First-principles data

the gas-phase reaction CdF2 → CdF + F was studied in CCSD(T)//PBE0-D3(BJ), where its bond dissociation enthalpy, ΔH_298 equals 427.1 kJ/mol.

Within PBE0-D3(BJ), the gas-phase reaction VI4 → VI3 + I is found to have a bond dissociation enthalpy, ΔH_298 of 168.6 kJ/mol and a ΔS(298 K, 1 bar) for the reaction of 148 J/(mol K).

Within ωB97M-V//PBE0-D3(BJ), the gas-phase reaction InH2(OiPr) → InH(OiPr) + H (remark: not checked against measurements) is found to have a bond dissociation enthalpy, ΔH_298 of 293.6 kJ/mol, a ΔG_rxn at 298 K and 1 bar of 261 kJ/mol, a ΔG_rxn at 500 K and 1 bar of 238 kJ/mol and a ΔG_rxn at 700 K and 1 bar of 215 kJ/mol.

the gas-phase reaction SeBr2 → SeBr + Br was studied in CCSD(T)//PBE0-D3(BJ), where its bond dissociation enthalpy, ΔH_298 equals 190.0 kJ/mol.

Within ωB97M-V//PBE0-D3(BJ), the gas-phase reaction SbH → Sb + H is found to have a bond dissociation enthalpy, ΔH_298 of 246.6 kJ/mol, a ΔG_rxn at 298 K and 1 bar of 222 kJ/mol, a ΔG_rxn at 500 K and 1 bar of 205 kJ/mol and a ΔG_rxn at 700 K and 1 bar of 187 kJ/mol.

Within PBE0-D3(BJ), the gas-phase reaction AlCl3(py) → AlCl3 + pyridine (py: pyridine) (remark: this method missed its lab check) is found to have a bond dissociation enthalpy, ΔH_298 of 172.4 kJ/mol and a ΔS(298 K, 1 bar) for the reaction of 156 J/(mol K).

Within PBE0-D3(BJ), the gas-phase reaction TaCl4(OSiH3) → TaCl4 + OSiH3 (remark: not checked against measurements) is found to have a bond dissociation enthalpy, ΔH_298 of 435.7 kJ/mol and a ΔS(298 K, 1 bar) for the reaction of 170 J/(mol K).

Within ωB97M-V//PBE0-D3(BJ) in PySCF, the gas-phase reaction AlMe3(PMe3) → AlMe3 + PMe3 (remark: this method missed its lab check) is found to have a bond dissociation enthalpy, ΔH_298 of 84.2 kJ/mol.

Within CCSD(T)//PBE0-D3(BJ), the gas-phase reaction PMe2I → PMe2 + I is found to have a bond dissociation enthalpy, ΔH_298 of 226.0 kJ/mol.

Within CCSD(T)//PBE0-D3(BJ), the gas-phase reaction SeF → Se + F is found to have a bond dissociation enthalpy, ΔH_298 of 318.8 kJ/mol.

Within CCSD(T)//PBE0-D3(BJ), the gas-phase reaction Ga(C5Me5) → Ga + C5Me5 (remark: not checked against measurements) is found to have a bond dissociation enthalpy, ΔH_298 of 333.6 kJ/mol.

the gas-phase reaction ZnMe(SiCl3) → ZnMe + SiCl3 was studied in ωB97M-V//PBE0-D3(BJ), where its bond dissociation enthalpy, ΔH_298 equals 303.6 kJ/mol, its ΔG_rxn at 298 K and 1 bar equals 256 kJ/mol, its ΔG_rxn at 500 K and 1 bar equals 221 kJ/mol and its ΔG_rxn at 700 K and 1 bar equals 186 kJ/mol.